compound	space group	system	experiment	functional	remark	result
MgAgCl3	R-3	(11-20) surface, 13.0 Å film	-	PET-MAD-S 1.6 (machine-learned potential)	-	surface energy 0.25 J/m2
ZnTe	R-3m, No. 166	neutral Te-site vacancy (V(Te)), 28-atom supercell	undoped ZnTe (zinc blende, F-43m): band gap 2.25 eV	HSE06+D3(BJ)	-	theoretical widest gap near the Fermi level 1.649 eV; theoretical gap between filled and empty levels 1.649 eV
SnTa5	-	film with its surfaces parallel to the (010) planes, ≈14-Å-thick layer, film plane {110} in the underlying cubic frame, outermost Ta exchanged for V	-	HSE06	-	density of states within about 0.2 eV of the Fermi level 0.430 states/eV per atom; spin polarisation near the Fermi level -18.71 %; largest spin moment on one atom 2.666 μB
NbCoCuIn	F-43m	Ru substituting for Co, 1 in 8	-	r2SCAN+rVV10	-	theoretical gap between filled and empty levels 0.000 eV
Al3Ti3Si2C4	P-3m1, No. 164	neutral Al antisite on the Ti site (Al(Ti)) (6-fold site), 48-atom supercell	-	r2SCAN	doubtful: the cells may differ in a second way, such as a distortion that only some of them made, so their differences needn't come from the stated change	density of states within about 0.4 eV of the Fermi level 0.219 states/eV per atom
Au3PtZr2Hf2	I4mm, No. 107	-	-	r2SCAN	-	energy of formation -0.68 eV/atom
Rh5W3	Amm2, No. 38	Nb-for-W substitution (Nb(W)) (site 1 of 3), 1-in-12 replacement	-	PBEsol	-	substitution energy -0.70 eV
MgCuSTe	Cc	-	-	PBEsol	-	density of states within about 0.4 eV of the Fermi level 0.293 states/eV per atom
Sc5CN4	I4/m	neutral N vacancy, 30-atom cell	-	HSE06	doubtful: the average over energy may be far from the value at the Fermi level itself, and can even change the other way	density of states within about 0.4 eV of the Fermi level 0.050 states/eV per atom
ScY3La3Se8	R-3m, No. 166	neutral La-site vacancy (V(La)), 30-atom supercell	-	r2SCAN	-	mean outward shift of the defect site's first shell of neighbours -0.019 Å; largest shift of a host atom 0.067 Å
Zr2Hf2N3	P-1, No. 2	neutral Zr-site vacancy (V(Zr)), 28-atom supercell, referenced to the pure elements	-	PBEsol	-	defect formation energy 3.53 eV
AgCuBa2F12	C2/m, No. 12	-	-	SevenNet-l3i5 (machine-learned potential)	doubtful	highest zone-centre vibration of the computed cell 490.8 cm⁻¹; energy of mixing from BaAgF6 and BaCuF6 in the C2/m structure 3.624 meV/atom
Al5P2AsSb2	Cm, No. 8	neutral P-site vacancy (V(P)) (site 1 of 2), 30-atom supercell, referenced to the pure elements	-	r2SCAN	-	defect formation energy 4.15 eV
AlZn3	P4/mmm, No. 123	Cu-for-Zn substitution (Cu(Zn)) (next to 4 Al and 8 Zn), 1-in-24 replacement	-	PET-OMat-S (machine-learned potential)	-	substitution energy -0.15 eV
AlB2-type MgB2	P6/mmm, No. 191	Ni-for-Mg substitution (Ni(Mg)), 1-in-8 replacement	-	PBEsol	-	substitution energy 0.61 eV
ZnCd5Se5Te	P1, No. 1	Cl-for-Se substitution (Cl(Se)) (site 2 of 5), 1-in-10 replacement	-	r2SCAN	-	lattice constant a 4.366 Å; lattice constant b 7.113 Å; lattice constant c 11.54 Å; mean distance from the doped site to its 4 nearest neighbours 2.759 Å; change in volume per atom 1.703 %
Cu2ScSi(001) slab	Cmcm, No. 63	9.5 Å thick film	-	r2SCAN+D3(BJ)-ATM	-	density of states within about 0.2 eV of the Fermi level 0.250 states/eV per atom
HfSr2Te4(010) slab	Pbam, No. 55	6.6 Å thick film	-	PBEsol	-	surface energy 0.52 J/m2
Ti5TaAl2C4	P-3m1	neutral Ti vacancy (site 3 of 3), 48-atom cell	-	r2SCAN+SOC	-	density of states within about 0.4 eV of the Fermi level 0.353 states/eV per atom
PtRh(110) slab	I4_1/amd, No. 141	9.5 Å thick film	-	PBEsol	-	surface energy 2.57 J/m2
AlBiO3	-	film with its surfaces parallel to the (001) planes, thickness: approx. 10 Å, indexing: ordered cell, substitution: La for outermost Bi	-	mBEEF	-	electron affinity 2.36 eV
Sn8AgAu6(10-11) slab	R-3, No. 148	13.1 Å thick film	-	N12	doubtful	density of states within about 0.2 eV of the Fermi level 0.398 states/eV per atom
KRb2At3(11-20) slab	P-3m1, No. 164	7.8 Å thick film	-	BEEF-vdW	-	ionization energy 5.10 eV
TaSi2C3	Cmc21	(010) surface, 8.5 Å film	-	HSE06	-	density of states within about 0.2 eV of the Fermi level 0.325 states/eV per atom